First-principles data

Compound & Space group & Method & Result \\
\hline
LiTl$_2$BiBr$_6$ & No. 14 & r²SCAN+rVV10 & energy above hull 21 meV/atom; cohesive energy 2.84 eV/atom; density 5.91 g/cm³; formation energy with spin-orbit coupling -0.992 eV/atom \\
BiPd$_2$Se$_3$ & No. 164 & r2SCAN meta-GGA & formation energy -0.34 eV per atom \\
La2Ir3PtGe4 & P-4m2 & r2SCAN meta-GGA & field gradient Vzz (La) 5.76 ×10²¹ V/m²; field gradient's asymmetry (La) 0.22; quadrupole coupling size (La) 28.7 MHz; highest NQR line (La) 6.11 MHz \\
TaNbSe & No. 129 & r²SCAN+rVV10 & unscreened plasma energy of free electrons 3.11 eV; least unscreened plasma energy over polarisations 2.37 eV; lowest plasmon 21.78 eV; plasmonic quality −ε1/ε2 at 633 nm 0.08; sunlight absorbed by an opaque piece 44 %; daylight through a 10 nm film 30 % \\
SrMo$_2$(PO$_4$)$_3$ & No. 2 & r²SCAN+U shifted to the HSE06 gap & computed onset above band gap 0.04 eV; onset of direct absorption at 10 per μm 3.70 eV; direct absorption at 589 nm 0.50 per μm; efficiency of an ideal solar cell 0.5 μm thick by direct absorption 15.2 % \\
LaGaTe$_2$ & No. 166 & r²SCAN+rVV10 & energy above hull 156 meV/atom; cohesive energy 4.19 eV/atom; density 5.68 g/cm³; formation energy with spin-orbit coupling -1.120 eV/atom \\
AgCd$_2$ZnF$_8$ & No. 2 & HSE06 hybrid DFT & sizes of the largest moments within atomic spheres (Ag) 0.64 μB \\
FeNi & No. 12 & r2SCAN meta-GGA & unscreened plasma energy of free electrons 6.55 eV; least unscreened plasma energy over polarisations 6.09 eV; lowest plasmon 12.03 eV; plasmonic quality −ε1/ε2 at 633 nm 0.31; sunlight absorbed by an opaque piece 34 %; daylight through a 10 nm film 20 % \\